Calculated properties

[HSE12s] Ru₂Si (C2/m, no. 12), (001) surface plane, film thickness 10.8 Å: density of states within about 0.2 eV of the Fermi level = 0.421 states/eV per atom
[r2SCAN] BaSrCaPbSe₄ (P2/m, no. 10): density = 5.282 g/cm³, mean distance to the nearest neighbour = 3.110 Å, lattice constant a = 7.678 Å, lattice constant b = 4.442 Å, lattice constant c = 7.705 Å, β of the conventional cell = 109.5 °
[PBEsol] MnFeAl₂, (110)-oriented film, around 8 angstroms thick, outermost iron swapped out for cobalt: work function = 4.67 eV
[BLYP] La₄Au₂Ag₃ (P3̄m1, no. 164), (112̄0) surface plane, film thickness 10.2 Å: density of states within about 0.2 eV of the Fermi level = 1.039 states/eV per atom
[r2SCAN+rVV10] Ba₄PBiO (I4mm, no. 107), (100) surface plane, film thickness 10.2 Å: calculated band gap = 0.55 eV
[HISS] Ba₄Zr₃O₁₀ (I4/mmm, no. 139): calculated widest gap near the Fermi level = 5.491 eV, calculated gap between filled and empty levels = 5.491 eV
[HSE06] perovskite NaOsO₃, (100) surface plane, film thickness 10.7 Å (remark: doubtful): density of states within about 0.2 eV of the Fermi level = 0.157 states/eV per atom
[HSE06] NiAl₅ (P4/mmm, no. 123), (110) surface plane, film thickness 3.9 Å (remark: doubtful): density of states within about 0.2 eV of the Fermi level = 0.325 states/eV per atom
[r2SCAN+D3(BJ)-ATM] Ta₄GaAlC₂ (P6̄m2, no. 187), (112̄0) surface plane, film thickness 6.2 Å: calculated band gap = 0.00 eV
[HSE06] Pt₇Ag₄ (C2/m, no. 12), (001) surface plane, film thickness 13.4 Å: density of states within about 0.2 eV of the Fermi level = 0.581 states/eV per atom
[r2SCAN] TiWCo₈Al₂ (P3m1, no. 156), neutral Ti on the Co site (Ti_Co) (site 2 of 4), supercell size: 36 atoms, reference: pure elements: defect formation energy = -0.30 eV
[r2SCAN+SOC] CsIF₆ (R3̄, no. 148), (112̄0) surface plane, film thickness 12.2 Å (remark: doubtful: it includes the strain energy of another functional's geometry): surface energy = 0.01 J/m2